We ran r²SCAN on Nd2Al3Ge4 (neodymium aluminum germanide) (Cmce) and found that its interband ε_2 at 0.5 eV is 45, its interband ε_2 at 0.75 eV is 39, its interband ε_2 at 1 eV is 43, its interband ε_2 at 1.25 eV is 44, its interband ε_2 at 1.5 eV is 42 and its interband ε_2 at 2 eV is 34.
We ran r²SCAN on AcAmN2 (actinium americium nitride) (R-3m) and found that its interband ε_2 at 0.5 eV is 17, its interband ε_2 at 0.75 eV is 11, its interband ε_2 at 1 eV is 11, its interband ε_2 at 1.25 eV is 9.6, its interband ε_2 at 1.5 eV is 8.5 and its interband ε_2 at 2 eV is 6.1.